Task: estimate the hybrid DFT (HSE06) result for copper-site magnesium in wurtz-stannite Cu2CdSiS4 (remark: further charges may be stable).
Answer: (+1/0) defect level above the top of the valence band 2.30 eV and donor ionization energy (+1/0) 0.04 eV

Task: estimate the r2SCAN+rVV10 result for the C14H10Li2O6 (001) surface (P21/c, no. 14) (H-terminated, with H, H and O beneath, from the bulk band edges).
Answer: E_vac − E_VBM 4.7 eV

Q: What does hybrid DFT (HSE06) give for a random substitutional alloy of GaTe1−xSx (x = 0.114) (P63/mmc, no. 194)?
A: The theoretical band-gap energy is 1.1 eV.

Q: What does hybrid DFT (HSE06) give for the fergusonite YTaO4 (010) surface (C2/c, no. 15) (terminated by 2 O, with Y beneath, from the bulk band edges)?
A: The E_vac − E_VBM is 8.6 eV.

Q: What does r2SCAN+rVV10 give for the C12H16CuN4O4 (010) surface (P21/c, no. 14) (terminated by a half layer of H, with H, H, H, O, CO, C, C2H3, C, N, CuC2H2N2, N, C, C2H3, C, CO, O, H, H, H, 2 H and H beneath, from the bulk band edges)?
A: The E_vac − E_VBM is 4.7 eV.

Task: estimate the DFT (r2SCAN) result for the Fe5C2 (100) surface (C2/c, no. 15) (terminated by a half layer of Fe, with Fe and C beneath).
Answer: tensile surface stress τ averaged over in-plane directions 0.8 N/m

Q: What does r2SCAN with HSE06 band edges give for Li on Zn's site in Ba2ZnMoO6 (Fm-3m) (in the growth that favours it most)?
A: The formation energy at the VBM for charge state -1 is 1.72 eV.

Task: estimate the r2SCAN with HSE06 band edges result for the oxygen self-interstitial in zeta-Nb2O5 (remark: further charges may be stable).
Answer: (+2/+1) defect level above the top of the valence band 1.19 eV, (+2/+1) defect level below the bottom of the conduction band 2.88 eV, (+1/0) defect level above the top of the valence band 1.85 eV, donor ionization energy (+1/0) 2.22 eV, (0/-2) defect level above the top of the valence band 2.42 eV and (0/-2) defect level below the bottom of the conduction band 1.65 eV

Task: estimate the r2SCAN with HSE06 band edges result for aluminum-site silicon in ordered In1.5Al0.5O3 (R-3, no. 148) (3a (0, 0, 0), allowed μi giving the lowest defect ΔHf) (remark: further charges may be stable).
Answer: formation energy at the VBM for charge state +1 -2.30 eV and formation energy at the VBM for charge state 0 1.01 eV

Q: What does DFT (r2SCAN) give for a neutral vacant yttrium site in B1 YS (at the Y-rich extreme)?
A: The formation energy before relaxation is 1.17 eV.

Q: What does hybrid DFT (HSE06) give for nitrogen-site carbon next to aluminum-site titanium in wurtzite AlN (P63mc, no. 186) (remark: C_N–Ti_Al(+4) may not be converged)?
A: The binding energy (positive if bound) for C_N⁺³ + Ti_Al⁺¹ -> (C_N-Ti_Al)⁺⁴ is -0.82 eV.

Q: What does DFT (r2SCAN) give for the (100) surface of Bi2O3 (P-421c) (ending in O over Bi and O, from the bulk band edges)?
A: The E_vac − E_CBM is 3.7 eV.

Q: What does r2SCAN+rVV10 with HSE06 band edges give for Zn on Ge's site in Cu2ZnGeTe4 (I-4) (remark: further charges may be stable)?
A: The acceptor ionization energy (0/-1) is 0.06 eV, the (0/-1) defect level below the bottom of the conduction band is 0.49 eV, the (-1/-2) defect level above the top of the valence band is 0.26 eV and the (-1/-2) defect level below the bottom of the conduction band is 0.28 eV.

Q: What does DFT (r2SCAN) give for the La2Au (100) surface (Pnma, no. 62) (terminated by a half layer of La, with La beneath)?
A: The E_surf is 0.9 J/m².

Q: What does DFT (r2SCAN) give for the (001) facet of Y2O2(O2) (C2/m, no. 12) (O-terminated, with Y beneath, from the bulk band edges)?
A: The E_vac − E_VBM is 5.8 eV.

Task: estimate the DFT (r2SCAN) result for an isolated Hf solute atom in D019 Mn3Ga (remark: it replaces Mn; with a chemical potential of -0.08 eV for the replaced atom).
Answer: impurity solution energy relative to its pure element 0.10 eV